Mg2Pt6C [Fm-3m]; GGA-PBEsol; mean atomic volume 14 Å³ per atom